ScAl2N3 (P63mc), Hg substituting for Sc, 1 in 6; DFT (r2SCAN); net μ_spin per cell: 1 μB; largest local spin magnetic moment μ_spin: 0.202 μB
rhombohedral Al2RuBiO6 (R3, #146), Mn(Al) center (site 2 of 2), 12.5% Mn; TPSS; net μ_spin per cell: 6.017 μB; largest local spin magnetic moment μ_spin: 2.618 μB